At the DFT (r2SCAN) level, monoclinic Sr4O(SeO3)Se2 (Pm) shows an elastic constant (C44) of 29.7 GPa, an elastic constant (C55) of 20.1 GPa, an elastic constant (C66) of 15.9 GPa, an elastic constant (C15) of -2.2 GPa, an elastic constant (C25) of 1.3 GPa and an elastic constant (C35) of -4.6 GPa.
According to DFT (r2SCAN), monoclinic tricalcium tungstate (C2/m) has an elastic constant (C44) of 88.6 GPa, an elastic constant (C55) of 64.8 GPa, an elastic constant (C66) of 24.3 GPa, an elastic constant (C15) of -1.8 GPa, an elastic constant (C25) of -11.0 GPa and an elastic constant (C35) of -29.4 GPa.
According to DFT (r2SCAN), rhombohedral SrPd4AlSn2 (R-3m) has an elastic constant (C11) of 158 GPa, an elastic constant (C12) of 95.8 GPa, an elastic constant (C13) of 50.5 GPa, an elastic constant (C33) of 80.3 GPa, an elastic constant (C44) of 25.7 GPa and an elastic constant (C14) of -0.9 GPa.
According to DFT (r2SCAN), triclinic Ge7Si25 (P1) has an elastic constant (C44) of 79.2 GPa, an elastic constant (C55) of 79.3 GPa, an elastic constant (C66) of 50.9 GPa, an elastic constant (C14) of 0.0 GPa, an elastic constant (C15) of -0.1 GPa and an elastic constant (C16) of 0.1 GPa.
According to r2SCAN+rVV10, La2SnTe (C2/c) has an elastic constant (C44) of 16.6 GPa, an elastic constant (C55) of 17.2 GPa, an elastic constant (C66) of 58.7 GPa, an elastic constant (C15) of 0.5 GPa, an elastic constant (C25) of -0.8 GPa and an elastic constant (C35) of 1.1 GPa.
According to DFT (r2SCAN), YBO3 (P-1) has an elastic constant (C24) of -10.1 GPa, an elastic constant (C25) of 2.6 GPa, an elastic constant (C26) of -50.3 GPa, an elastic constant (C34) of -16.0 GPa, an elastic constant (C35) of -56.4 GPa and an elastic constant (C36) of -8.0 GPa.
At the r2SCAN+rVV10 level, rhombohedral Ti2Te3 (R-3) shows an elastic constant (C15) of 6.8 GPa.
According to r2SCAN+U+rVV10, monoclinic chromium(V) fluoride (P2_1) has an elastic constant (C44) of 11.7 GPa, an elastic constant (C55) of 8.2 GPa, an elastic constant (C66) of 9.2 GPa, an elastic constant (C15) of -3.1 GPa, an elastic constant (C25) of 0.9 GPa and an elastic constant (C35) of -1.1 GPa.